DFT results

crystal  symmetry  theory  static dielectric constant κ
K₂Ni(H₂P₂O₇)₂·2H₂O  P1̄, #2  r²SCAN+U and HSE06  5
N₁₀Si₇Sr  Pc, #7  DFT-r2SCAN  15